When sodium tantalum niobium oxide (Na2TaNbO6) in Pmm2, no. 25 (m/n superlattice, m = 1, n = 1) is calculated with DFT-PBEsol, the CBM effective mass is 0.45 m_0.